Calculated properties

[r²SCAN] hafnium zinc germanide (HfZnGe₂) [P4/nmm, tetragonal]: formation energy from the elements = -0.35 eV per atom
[HSE06] AgBC₄N₄ [P-43m, cubic]: formation energy from the elements = 0.31 eV per atom
[r²SCAN] Rb8Ta6O19 [I4/m]: formation energy from the elements = -2.76 eV per atom
[r²SCAN] La2ZnO2 [I4/mmm]: formation energy from the elements = -2.49 eV per atom
[r²SCAN] Th5Pb3Ge [P63/mcm]: formation energy from the elements = -0.62 eV per atom
[r²SCAN] actinium indium telluride (Ac₂InTe) [P4/mmm, tetragonal], spin-paired calculation: formation energy from the elements = -1.13 eV per atom
[r²SCAN] RuSi2 [Cmce]: formation energy from the elements = -0.56 eV per atom; vs experiment: RuSi2 (phase not stated): formation enthalpy -16 kcal/mol (298 K)
[r²SCAN] PtVO4 [Cmmm]: formation energy from the elements = -1.65 eV per atom
[r²SCAN+rVV10] Ag₃TeS [P-1, triclinic]: formation energy from the elements = -0.03 eV per atom
[r²SCAN] Fe6Ga2B [Fm-3m]: formation energy from the elements = -0.02 eV per atom
[HSE06+D3] BiGa₃(NO₂)₄(NO₃)₁₆ [I-4, tetragonal]: formation energy from the elements = -0.37 eV per atom
[r²SCAN] barium copper silicide (Ba₂CuSi) [Amm2, orthorhombic]: formation energy from the elements = -0.29 eV per atom